Simulation summary

Task: estimate the SevenNet-0+D3(BJ) (machine-learned potential) result for W2SSeTe2 (space group P3m1) (+3% biaxial strain in the (0001) plane) (remark: without LO-TO splitting).
Answer: highest optical phonon frequency at Γ 312 1/cm

Q: What does vdW-DF give for ordered Ge$_{0.75}$Si$_{0.25}$ (space group P$\bar{4}$m2, tetragonal)?
A: The volume is 24.6 Å³ per atom.

Q: What does DFT (PBE) give for TiCa$_2$GeO$_6$ (space group R3, rhombohedral) (remark: doubtful)?
A: The electron effective mass m* is 1.71 m₀.

Q: What does HSE06@PBE give for ordered Mg$_{0.5}$Zn$_{0.5}$O (space group Pmn2$_1$, orthorhombic) (under biaxial strain of +1% in the (001) plane)?
A: The computed bandgap energy is 3.66 eV.
In experiments on Mg0.5Zn0.5O (alloy), the band gap is 4.5 eV (film).

Task: estimate the SevenNet-0+D3(BJ) (machine-learned potential) result for ZnLaSbO (space group P4/nmm, tetragonal).
Answer: incompressibility 59 GPa

Q: What does DFT (PBEsol) give for Al$_2$Mg$_3$N$_4$ (space group C2/c, monoclinic) (under uniaxial strain of -1.2% in the [100] direction)?
A: The electron effective mass m* is 0.27 m₀.

Task: estimate the DFT (PBE) result for NbCrTe$_4$ (space group Cmmm, orthorhombic).
Answer: DOS within ~0.2 eV of E$_F$ 0.674 states/eV per atom, spin polarization near E$_F$ 20.04 % and largest local spin magnetic moment μ$_{spin}$ 2.604 Bohr magnetons

Q: What does DFT (PBE) give for FeTi$_3$Mg$_2$C (space group Fd$\bar{3}$m, cubic)?
A: The magnetic moment is 0.21 μB per atom.

Task: estimate the PBE+U result for Ag$_9$Ni$_4$Gd$_{11}$ (space group Cmmm, orthorhombic).
Answer: volume 22.9 Å³ per atom

Task: estimate the PBE+SOC result for FeCo (space group Pm-3m) (on the lattice of TiCo).
Answer: largest local spin magnetic moment μ$_{spin}$ 2.988 Bohr magnetons
As measured, unstrained FeCo (ordered CsCl type, Pm-3m) has an ordered moment of 3.05 μB (for Fe, approximate).

Task: estimate the r2SCAN meta-GGA result for Mo$_2$W$_5$C$_7$ (space group Cm, monoclinic) (under uniaxial strain of +1.2% in the [001] direction).
Answer: maximum first-shell bond length around carbon 2.230 angstrom and average strain perpendicular to the loading direction -0.252 %

Task: estimate the r2SCAN meta-GGA result for NiLiRb$_2$F$_6$ (space group Fm$\bar{3}$m, cubic).
Answer: magnetic moment 0.00 μB per atom

Q: What does DFT (PBE) give for PdPtSi$_2$ (space group Pmc2$_1$, orthorhombic) (+3.6% (010) biaxial strain, out-of-plane dimension fixed)?
A: The DOS within ~0.2 eV of E$_F$ is 0.270 states/eV per atom and the average of the two in-plane principal stresses (tension taken as positive) is 10.22 GPa.

Task: estimate the PET-OMat-S+D3(BJ) (machine-learned potential) result for ordered In$_{0.75}$Ga$_{0.25}$N (space group P$\bar{4}$3m, cubic) (under biaxial strain of +1.5% in the (001) plane).
Answer: ΔE vs. the undeformed cell 3.377 meV/atom and average of the two in-plane principal stresses (tension taken as positive) 2.445 GPa

Q: What does r2SCAN+rVV10 give for Zn3GeO4 (space group R3m)?
A: The computed bandgap energy is 0.63 eV.

Task: estimate the r2SCAN meta-GGA result for a two-dimensional crystal of ScBiSTe$_2$ (+3% equibiaxial in-plane strain).
Answer: computed smallest direct gap 1.111 eV

Q: What does DFT (PBEsol) give for ordered PbHgS$_{1.5}$Se$_{0.5}$ (space group P3m1, trigonal) (at p = 4.5 GPa)?
A: The harmonic average of the effective mass of holes over crystal directions is 0.232 m₀.

Q: What does r2SCAN+D4 give for In2O3 (space group Pbcn) (remark: doubtful: it includes the strain energy of another functional's geometry)?
A: The E$_f$ is -1.89 eV/atom.
Experimentally, In2O3 (Ia-3) has a formation enthalpy of -221.3 kcal/mol (298 K).

Q: What does DFT (PBEsol) give for Mo$_3$Nb$_2$Hf$_3$N$_8$ (space group Pm, monoclinic)?
A: The minimum first-shell coordination distance d$_{min}$ of Hf is 2.218 angstrom and the maximum first-shell bond length around hafnium is 2.287 angstrom.

Task: estimate the HSE06 hybrid DFT result for SnMnIn$_2$Te$_4$ (space group I$\bar{4}$2m, tetragonal).
Answer: largest local spin magnetic moment μ$_{spin}$ 4.404 Bohr magnetons

Task: estimate the DFT (PBEsol) result for Y2GeSiO7 (space group Cm) (remark: doubtful).
Answer: unit-cell parameter a 6.912 angstrom and conventional-cell β 101.9 degrees

Task: estimate the DFT (PBEsol) result for Ti3Co3Ge2Si (space group P-6) (+2% biaxial strain in the (0001) plane, other dimensions held).
Answer: mean nearest-neighbour distance 2.429 angstrom, minimum first-shell coordination distance d$_{min}$ of Ti 2.582 angstrom and maximum first-shell bond length around titanium 2.710 angstrom

Q: What does r2SCAN meta-GGA give for tetragonal Cs3TaO8 (space group I-42m, no. 121) (+3% biaxial strain in the (110) plane, other dimensions held) (remark: doubtful)?
A: The harmonic average of the effective mass of holes over crystal directions is 5.049 m₀.

Task: estimate the GW (G₀W₀@PBE) result for Sb$_2$Se$_2$Te (space group R3m, rhombohedral) (under biaxial strain of +2% in the (0001) plane) (remark: doubtful: the step to a band edge, which was taken from another method's bands, may not hold here).
Answer: computed smallest direct gap 0.161 eV